Calculated properties

formula; space group; method; result
Zr5Sb3Se; #193; r2SCAN meta-GGA; "spread of SC gap Δ(k) over the FS, r2SCAN 56 %; coherence length ξ of the defect-free superconductor calculated with the r2SCAN functional 68 nm; λL (clean limit, r2SCAN) 84 nm; r2SCAN-calculated λ × mean-squared phonon energy 167 meV²; ωln 12.7 meV"
LiNb2Se4; #58; r2SCAN meta-GGA; "spread of SC gap Δ(k) over the FS, r2SCAN 75 %; coherence length ξ of the defect-free superconductor calculated with the r2SCAN functional 20 nm; λL (clean limit, r2SCAN) 120 nm; r2SCAN-calculated λ × mean-squared phonon energy 256 meV²; r2SCAN logarithmically averaged phonon energy ħω_log 11.1 meV"
A15 Ta3Sn; -; r2SCAN meta-GGA; "spread of SC gap Δ(k) over the FS, r2SCAN 21 %; coherence length ξ of the defect-free superconductor calculated with the r2SCAN functional 4 nm; λL (clean limit, r2SCAN) 88 nm; r2SCAN-calculated λ × mean-squared phonon energy 381 meV²; r2SCAN logarithmically averaged phonon energy ħω_log 10.6 meV"